an interstitial O2 molecule in amorphous In-Zn oxide (In:Zn = 5:1) | HISS (remark: a learned potential made the glass; not checked against measurements, and a related check on crystals missed) | standard deviation of the (0/-2) charge transition level across sites adjacent to voids 0.21 eV | standard deviation of the (0/-1) charge transition level across sites adjacent to voids 0.28 eV | standard deviation of the (-1/-2) charge transition level across sites adjacent to voids 0.33 eV
reaction Ir(EtCp)(cod)* → Ir(cod)* + (EtCp)* on Ir(111) precovered with 3.7 NH per nm², 1.61 nm² cell, cod: 1,5-cyclooctadiene | rev-vdW-DF2 (remark: the search may have missed a lower arrangement of the layer; the saddle is mainly another motion than the bond's breaking) | r(Ir···C) of the scissile bond in the transition structure 2.17 angstrom | ν_imag of the transition state (magnitude, slab frozen) 54 1/cm | q_Bader(ads) at the TS 0.13 e | ΔZPE‡ (forward) -0.13 eV
single cobalt adatom on suspended monolayer WSe2 (1H polytype) without defects | rev-vdW-DF2 on r2SCAN+rVV10 geometries (remark: not checked against measurements) | Eb for penetration through the sheet, from the landing site 0.83 eV
a free-standing (111) film of 3 cation layers cut from polar orthorhombic (Pca21) HfO2, polar axis c, in-plane lattice relaxed, with areas as cut, bare | one-shot HSE06 on r2SCAN+rVV10 orbitals and geometries (remark: not checked against measurements; the k-mesh can miss a band edge) | ionization potential of the positively poled surface 6.85 eV | ionization potential of the negatively polarized surface 8.24 eV | EA of the positively polarized surface 1.68 eV | electron affinity of the negative polar surface 3.07 eV | computed band gap Eg (counting any surface states) 5.17 eV
second intermediate in the aqueous cleavage of the Si-O bond of Si(OH)F2-OH by F⁻, 3 further explicit waters, etchant at 1 mol/L, associative path; at this point: adduct | ωB97M-V/SMD//B3LYP-D4 | WBI(Si–O_leaving) 0.57 | charge of the central Si in Knizia's intrinsic atomic orbital scheme 1.94 e | intrinsic atomic orbital (IAO) charge of the departing oxygen -0.90 e
gas-phase reaction ScF3 + NH3 → ScF2(NH2) + HF | ωB97M(2)//PBE0-D3(BJ) (remark: not checked against measurements) | heat of reaction at 298 K (ΔH, negative if exothermic) 117.1 kJ mol⁻¹
AlN, O_N-V_Al associate, charge -1, spin 1/2, about C1 symmetry, nucleus: N with 4 Al at 1.88 to 1.90 Å, 2.9 Å from the atom with the most spin | hybrid DFT (HSE06) | ¹⁴N principal hyperfine coupling constant (smallest in magnitude) 1.56 MHz | intermediate-magnitude principal value of the ¹⁴N hyperfine tensor 1.56 MHz | A(¹⁴N) principal value (largest in magnitude) 6.83 MHz | core-polarization contribution to the ¹⁴N isotropic hyperfine coupling constant -1.57 MHz
bare Ru(0001), HfCl4 adsorbed on a full inhibitor layer of 1,2,4-triazole (bound by triazole → C2H3N3*; 3.8 per nm²), less one molecule per cell,, 1.57 nm² cell | transition-state theory on rev-vdW-DF2//r2SCAN+rVV10 (remark: not checked against measurements; with estimated vibrations) | Arrhenius E_des for intact molecular desorption at 250 °C 2.21 eV | log10(k_des/s⁻¹) for molecular desorption at 150 °C -8.8 | log10(k_des/s⁻¹) for molecular desorption at 250 °C -3.7 | log10(k_des/s⁻¹) for molecular desorption at 350 °C -0.3